r2SCAN meta-GGA predicts that Zr<sub>5</sub>Co<sub>2</sub>Bi<sub>2</sub> (Cmce) has a ⟨V<sub>Bader</sub>⟩(Zr) of 16.2 Å^3, a ⟨V<sub>Bader</sub>⟩(Co) of 21.5 Å^3 and a ⟨V<sub>Bader</sub>⟩(Bi) of 35.9 Å^3.
r2SCAN meta-GGA predicts that Sr3Al4 (Cmcm) has a ⟨V<sub>Bader</sub>⟩(Sr) of 22.6 Å^3 and a ⟨V<sub>Bader</sub>⟩(Al) of 34.1 Å^3.
r2SCAN+rVV10 predicts that C8H20NiO4P2S4 (P21/c) has a ⟨V<sub>Bader</sub>⟩(Ni) of 15.7 Å^3, a ⟨V<sub>Bader</sub>⟩(H) of 6.7 Å^3, a ⟨V<sub>Bader</sub>⟩(C) of 9.0 Å^3, a ⟨V<sub>Bader</sub>⟩(P) of 6.0 Å^3, a ⟨V<sub>Bader</sub>⟩(O) of 14.2 Å^3 and a ⟨V<sub>Bader</sub>⟩(S) of 31.4 Å^3.
r2SCAN meta-GGA gives PaPt3 (P63/mmc) a ⟨V<sub>Bader</sub>⟩(Pa) of 16.9 Å^3 and a ⟨V<sub>Bader</sub>⟩(Pt) of 18.4 Å^3.
r2SCAN+rVV10 gives Rb<sub>2</sub>SrThSe<sub>4</sub> (P2/m) a ⟨V<sub>Bader</sub>⟩(Rb) of 29.3 Å^3, a ⟨V<sub>Bader</sub>⟩(Sr) of 19.5 Å^3, a ⟨V<sub>Bader</sub>⟩(Th) of 22.6 Å^3 and a ⟨V<sub>Bader</sub>⟩(Se) of 41.7 Å^3.
r2SCAN+rVV10 predicts that C<sub>18</sub>H<sub>10</sub>N<sub>4</sub>O<sub>4</sub>Zn (P-1) has a ⟨V<sub>Bader</sub>⟩(Zn) of 10.3 Å^3, a ⟨V<sub>Bader</sub>⟩(C) of 9.2 Å^3, a ⟨V<sub>Bader</sub>⟩(O) of 16.5 Å^3, a ⟨V<sub>Bader</sub>⟩(N) of 14.7 Å^3 and a ⟨V<sub>Bader</sub>⟩(H) of 6.0 Å^3.
r2SCAN meta-GGA predicts that Mg<sub>2</sub>Ag<sub>3</sub>Zn<sub>3</sub> (Pmmm) has a ⟨V<sub>Bader</sub>⟩(Mg) of 5.8 Å^3, a ⟨V<sub>Bader</sub>⟩(Ag) of 22.3 Å^3 and a ⟨V<sub>Bader</sub>⟩(Zn) of 17.5 Å^3.
r2SCAN+rVV10 gives Na<sub>2</sub>AgUSe<sub>4</sub> (P2/m) a ⟨V<sub>Bader</sub>⟩(Na) of 9.4 Å^3, a ⟨V<sub>Bader</sub>⟩(Ag) of 19.1 Å^3, a ⟨V<sub>Bader</sub>⟩(U) of 20.0 Å^3 and a ⟨V<sub>Bader</sub>⟩(Se) of 33.8 Å^3.
r2SCAN meta-GGA predicts that InRuSbO<sub>6</sub> (P4<sub>2</sub>nm) has a ⟨V<sub>Bader</sub>⟩(In) of 11.2 Å^3, a ⟨V<sub>Bader</sub>⟩(Ru) of 10.9 Å^3, a ⟨V<sub>Bader</sub>⟩(Sb) of 9.4 Å^3 and a ⟨V<sub>Bader</sub>⟩(O) of 12.3 Å^3.
r2SCAN meta-GGA predicts that Zr<sub>2</sub>V<sub>4</sub>Zn<sub>3</sub>N<sub>3</sub> (C2/c) has a ⟨V<sub>Bader</sub>⟩(Zr) of 14.2 Å^3, a ⟨V<sub>Bader</sub>⟩(V) of 10.1 Å^3, a ⟨V<sub>Bader</sub>⟩(Zn) of 16.8 Å^3 and a ⟨V<sub>Bader</sub>⟩(N) of 10.2 Å^3.
r2SCAN+U gives SrLaFeO4 (I4mm) a ⟨V<sub>Bader</sub>⟩(Sr) of 16.0 Å^3, a ⟨V<sub>Bader</sub>⟩(La) of 18.4 Å^3, a ⟨V<sub>Bader</sub>⟩(Fe) of 7.2 Å^3 and a ⟨V<sub>Bader</sub>⟩(O) of 13.4 Å^3.
r2SCAN meta-GGA predicts that Pb2Zn3(PO4)2(TeO3)2 (P21/c) has a ⟨V<sub>Bader</sub>⟩(Pb) of 21.4 Å^3, a ⟨V<sub>Bader</sub>⟩(Zn) of 10.0 Å^3, a ⟨V<sub>Bader</sub>⟩(P) of 2.9 Å^3, a ⟨V<sub>Bader</sub>⟩(Te) of 17.2 Å^3 and a ⟨V<sub>Bader</sub>⟩(O) of 14.6 Å^3.